Computed values

We ran rev-vdW-DF2 on r²SCAN+rVV10 geometries on In adatom on free-standing 1L 1H-WSe₂ with one top-face Se atom exchanged for O (remark: the same calculation in r2SCAN+rVV10 missed its lab check) and found that its most favourable site energy, adatom on the perfect sheet taken as zero is -0.22 eV.
When one Ti atom on suspended single-layer 1T-ZrS₂ with a closest-spaced pair of V_S, one per face is calculated with HSE06+rVV10 on r²SCAN+rVV10 geometries (remark: the same calculation in r2SCAN+rVV10 missed its lab check; includes a lasting relaxation of the sheet; the empty opening is metastable), the energy change from an adatom on the pristine sheet to the transition state for crossing the sheet is 0.97 eV.